Task: estimate the MS2 result for zinc-blende GaSb [F-43m].
Answer: volume per atom 28.5 A^3/atom

Task: estimate the DFT-PBE result for FePtPdNi [Pmmm] (-1.2% biaxial strain in the (010) plane).
Answer: longest center-to-vertex distance in the Pt coordination polyhedron 2.730 Å and strain along the (010) plane normal 1.360 %

Task: estimate the RPBE result for LaVZn2 [No. 123] (fixed LaMnZn2 cell) (remark: doubtful).
Answer: DOS near EF (about ±0.2 eV) 1.004 states/eV per atom

Task: estimate the DFT-HSE06 result for Pb2SnTiO6 [No. 225] (under 6 GPa pressure).
Answer: calculated minimum direct energy gap 4.305 eV